crystal & space group & case & functional & remark & result \\
\hline
BH$_{3}$* dissociation to BH$_{2}$* + H* on F/Mo(321) with 10.8 F atoms/nm² & - & slab cell with a surface area of 1.11 nm² & rev-vdW-DF2 & not checked against measurements; the layer rearranges into a higher form than its reference, and a lower one may exist & reaction energy (each species adsorbed separately) -0.03 eV \\
amorphous In-Zn oxide (In:Zn = 5:1) & - & O atom (neighbours Zn at 2.03 Å (which has 4 O), In at 2.12 Å (5 O), In at 2.20 Å (6 O), In at 2.38 Å (5 O); 3.1 Å from the defect) at an O vacancy holding one H (charge +1; as H on metal; the missing O was bonded to 3 In; nearest metals In at 1.9 Å, In at 2.0 Å, In at 2.1 Å, In at 3.6 Å and In at 3.7 Å) & r2SCAN & not checked against measurements; a learned potential made the glass; without the cell's charged background, about 0.2 eV higher per unit of positive charge; with the core hole its sign may differ & initial-state O 1s binding-energy shift (relative to its element's mean in the defect-free film) 0.31 eV; initial-state O 1s binding-energy shift (relative to the same atom without the defect) 0.34 eV \\
wurtzite ZnO & - & pair made of a Cu-for-Zn substitution and a N-for-O substitution, charge -1, spin 1/2, about C3v symmetry, nucleus: Cu with 1 N at 1.87 Å and 3 O at 2.04 Å, part of the defect and with the most spin & DD-PBE0 on HSE06 geometries & not checked against measurements & quadrupole coupling eQVzz/h of ⁶³Cu -113 MHz \\
α-quartz SiO$_{2}$ & P3$_{2}$21, No. 154 & pair made of a C-for-O substitution and a F-for-O substitution, total spin moment of 1 μB in the 0 charge state and 0 μB in the -1 charge state & HISS & such values missed their lab check & emission width at 0 K (electron capture at charge 0) 0.70 eV; emission width at 0 K (hole capture at charge -1) 0.71 eV \\
free-standing (100) slab of polar orthorhombic (Pca21) ZrO$_{2}$ with 6 cation layers & - & polar axis: c, supercell: 1×2 (51 Å²), surfaces: bare, defects per supercell: 2 Nd_Zr + 1 V_O, dopant position: outermost cation layer & r²SCAN+rVV10 & not checked against measurements; the doped film is only metastable; the k-mesh can miss a band edge; 4f levels left out & ionisation energy (face near the dopants) 6.03 eV; ionisation energy (far face) 7.59 eV; electron affinity (face near the dopants) 2.05 eV; electron affinity (far face) 3.61 eV; calculated band gap (counting any surface states) 3.98 eV \\
HfZrO$_{4}$ & Pc, No. 7 & pair made of a W-for-Hf substitution and a H interstitial defect, total magnetization (μB): 1 for q = +2, 2 for q = +1, metastable minimum for q = +2 & HISS & the pair isn't bound at some charges; such values missed their lab check & emission width at 0 K (electron capture at charge +2) 0.58 eV \\
Ta–O bond cleavage in TaO(OH)$_{2}$-OTaO(OH)$_{2}$ (Ta$_{2}$O$_{5}$ cluster model) by HO$_{2}$⁻ in aqueous solution with the anion's O–O bond left intact & - & 3 added explicit waters, c(etchant) = 1 mol/L, via initial addition of the new group to the metal & ωB97M-V/SMD//B3LYP-D4 & this method missed its lab check; in ωB97M-V/SMD it lies below a neighboring minimum, so is no barrier from that side; includes the metal's uptake of water; the metal may hold too few waters; forms with a further bridge, which can be much lower, were left out & Gibbs energy of the third transition state relative to the separated reactants (H transfer, 25 °C) -158.6 kJ/mol \\
amorphous In-Ga-Zn-O (In:Ga:Zn = 1:3:6) & - & Zn atom (bonded to 4 O; 2.84 Å from the defect) at interstitial H (charge +1; as a hydroxyl; nearest metals Zn at 2.3 Å, Zn at 2.4 Å, Zn at 2.5 Å, Ga at 2.8 Å and Zn at 2.8 Å) & r2SCAN & not checked against measurements; a learned potential made the glass; without the cell's charged background, about 0.2 eV higher per unit of positive charge; with the core hole its sign may differ & initial-state Zn 1s binding-energy shift (relative to its element's mean in the defect-free film) -0.06 eV; initial-state Zn 1s binding-energy shift (relative to the same atom without the defect) 0.24 eV \\